Crystal	Symmetry	Case	Theory	Remark	Result
NiAs-type MoN	-	-	PBEsol	-	D(E) averaged from about 0.2 eV below to about 0.2 eV above EF 0.456 states/eV per atom; Fermi velocity averaged over the Fermi surface 7.081 10⁵ m/s
Cd4SSe3	#156	-	SCAN	-	cell volume per atom 27.9 Å3/atom
HfZr3O8	Pmmm	at 6 GPa	optB88-vdW	doubtful	reciprocal of the direction-averaged inverse hole effective mass 0.714 m_0
Mg3Zr2O7	#36	-	MACE-MPA-0 (machine-learned potential)	-	cell volume per atom 11.9 Å3/atom